{"formula": "AuCd3", "sg": "Pm-3m", "case": "+1.6% biaxial strain in the (001) plane", "xc": "vdW-DF-cx", "density of states N(E) averaged over approximately EF ± 0.2 eV [states/eV per atom]": 0.290}
{"formula": "breithauptite (nickel antimonide)", "sg": "P63/mmc", "case": "starting from the P63/mmc structure", "xc": "PBE", "density of states N(E) averaged over approximately EF ± 0.2 eV [states/eV per atom]": 0.539, "mean magnitude of the group velocity on the Fermi surface [10⁵ m/s]": 5.950}